P on Si's site near the interface of HfO2/SiO2 on Si(001), depth 3.1 Å in the Si, upper (001) face against SiO2, interface 1 by HISS (remark: one site in one model; shallow levels aren't counted) => thermodynamically stable charge state across the entire band gap of Si 1 e